Computed values

CaMgIn$_2$ (P4/mmm) by DFT (r2SCAN) → Drude plasma frequency 6.43 eV, Fermi velocity v$_F$ (rms) 11.6 ×10⁵ m/s, ρλ 14.6 ×10⁻¹⁶ Ω m², lowest Drude plasma frequency 4.44 eV, largest intraband plasma frequency 7.22 eV, resistivity–mean free path product along the best axis 11.9 ×10⁻¹⁶ Ω m²
CaYNi$_2$P$_2$ (P$\bar{3}$m1) by DFT (r2SCAN) → Drude plasma frequency 3.78 eV, Fermi velocity v$_F$ (rms) 5.98 ×10⁵ m/s, ρλ 21.7 ×10⁻¹⁶ Ω m², lowest Drude plasma frequency 0.56 eV, largest intraband plasma frequency 4.61 eV, resistivity–mean free path product along the best axis 14.6 ×10⁻¹⁶ Ω m²
CrIrAl$_2$ (Fm$\bar{3}$m) by DFT (r2SCAN) → Drude plasma frequency 3.88 eV, Fermi velocity v$_F$ (rms) 4.95 ×10⁵ m/s, ρλ 21.3 ×10⁻¹⁶ Ω m², spin polarisation of the current 19 %
Y$_2$HfGe$_2$ (P4/mbm) by DFT (r2SCAN) → Drude plasma frequency 2.24 eV, Fermi velocity v$_F$ (rms) 2.73 ×10⁵ m/s, ρλ 29.2 ×10⁻¹⁶ Ω m², lowest Drude plasma frequency 1.58 eV, largest intraband plasma frequency 2.51 eV, resistivity–mean free path product along the best axis 24.9 ×10⁻¹⁶ Ω m²
Mn$_2$NiCuSb$_2$ (R3m) by DFT (r2SCAN) → Drude plasma frequency 4.72 eV, Fermi velocity v$_F$ (rms) 9.64 ×10⁵ m/s, ρλ 21.6 ×10⁻¹⁶ Ω m², lowest Drude plasma frequency 4.71 eV, largest intraband plasma frequency 4.73 eV, resistivity–mean free path product along the best axis 21.1 ×10⁻¹⁶ Ω m²
K$_2$LiCrSe$_4$ (Fddd) by r²SCAN+rVV10 → Drude plasma frequency 0.91 eV, Fermi velocity v$_F$ (rms) 1.77 ×10⁵ m/s, ρλ 112 ×10⁻¹⁶ Ω m², lowest Drude plasma frequency 0.34 eV, largest intraband plasma frequency 1.32 eV, resistivity–mean free path product along the best axis 52.6 ×10⁻¹⁶ Ω m²
Ba$_6$RhPtAg (P$\bar{3}$1c) by DFT (r2SCAN) → Drude plasma frequency 1.91 eV, Fermi velocity v$_F$ (rms) 3.44 ×10⁵ m/s, ρλ 50.0 ×10⁻¹⁶ Ω m², lowest Drude plasma frequency 1.67 eV, largest intraband plasma frequency 2.01 eV, resistivity–mean free path product along the best axis 46.2 ×10⁻¹⁶ Ω m²
Ag$_2$Au$_8$Sb (P4/mmm) by DFT (r2SCAN) → Drude plasma frequency 6.34 eV, Fermi velocity v$_F$ (rms) 9.73 ×10⁵ m/s, ρλ 12.7 ×10⁻¹⁶ Ω m², lowest Drude plasma frequency 6.14 eV, largest intraband plasma frequency 6.71 eV, resistivity–mean free path product along the best axis 11.9 ×10⁻¹⁶ Ω m²